Calculated properties

zincblende Ge0.5Si0.5, strontium-on-silicon substitution, ordered structure, neutral defect, Sr relaxed off-site, resembling an interstitial–vacancy pair; DFT-r2SCAN (remark: rough, as its electronic state depends on the k-points; rough, as an atom is too loosely held to be harmonic; sensitive to a small gap between the defect's levels); k_stretch(Sr–Ge) for the 2 nearest Ge neighbouring Sr or its starting site 5.0 eV/Å²; longitudinal spring constant between strontium and its 3rd through 4th nearest germanium atoms among the neighbors of its relaxed and initial positions 3.9 eV/Å²